DFT results

[r2SCAN+rVV10] BiTeF in R3m: volumetric mass density = 7.32 g cm⁻³, E_coh per atom = 3.20 eV atom⁻¹
[r2SCAN+rVV10] BaMgGeSe4 in Ama2: volumetric mass density = 4.44 g cm⁻³, energy relative to the most stable decomposition products = 4 meV per atom, E_coh per atom = 4.00 eV atom⁻¹
[r2SCAN+U] K4V7SbO20 in Pm: volumetric mass density = 3.37 g cm⁻³, energy relative to the most stable decomposition products = 56 meV per atom
[r2SCAN+rVV10] Ti2Ta3HgF2 in Cm: volumetric mass density = 11.55 g cm⁻³, E_coh per atom = 5.81 eV atom⁻¹, D(EF) = 0.507 per eV per atom
[r²SCAN] NaCaGaH6 in F-43m: volumetric mass density = 2.56 g cm⁻³, energy relative to the most stable decomposition products = 126 meV per atom, E_coh per atom = 2.43 eV atom⁻¹
[r2SCAN+rVV10] Cs2LiAsS4 in Fddd: volumetric mass density = 3.24 g cm⁻³, E_coh per atom = 3.40 eV atom⁻¹
[r2SCAN+U] TaMoO4 in P2_1/c: volumetric mass density = 7.84 g cm⁻³
[r²SCAN] LiBePO4 in I-4: volumetric mass density = 2.67 g cm⁻³, energy relative to the most stable decomposition products = 23 meV per atom, E_coh per atom = 5.55 eV atom⁻¹
[r2SCAN+U] KFe2Mo2O10H3 in C2/m: volumetric mass density = 3.76 g cm⁻³, energy relative to the most stable decomposition products = 14 meV per atom
[GGA-PBE] Ba(BF4)2 in C2/m: volumetric mass density = 3.48 g cm⁻³, energy relative to the most stable decomposition products = -129 meV per atom, E_coh per atom = 5.39 eV atom⁻¹
[r2SCAN+rVV10] Cs2PdAs2 in Cmcm, no spin: volumetric mass density = 5.23 g cm⁻³, E_coh per atom = 3.08 eV atom⁻¹
[GGA-PBE] CsReF6 in R-3m: volumetric mass density = 4.40 g cm⁻³, energy relative to the most stable decomposition products = -66 meV per atom, E_coh per atom = 4.38 eV atom⁻¹, D(EF) = 1.68 per eV per atom
[r²SCAN] CsCuF3 in I4/mcm: volumetric mass density = 5.17 g cm⁻³, E_coh per atom = 3.78 eV atom⁻¹
[r2SCAN+U] Fe3OsO8 in Cmmm: volumetric mass density = 6.36 g cm⁻³
[GGA-PBE] Hf3Zr2IrSb3 in P6_3/mcm: volumetric mass density = 11.09 g cm⁻³, energy relative to the most stable decomposition products = 60 meV per atom, E_coh per atom = 5.86 eV atom⁻¹, D(EF) = 0.88 per eV per atom
[r²SCAN] Re7Os2B3 in P-6m2: volumetric mass density = 18.97 g cm⁻³, energy relative to the most stable decomposition products = 38 meV per atom, E_coh per atom = 7.49 eV atom⁻¹, D(EF) = 0.47 per eV per atom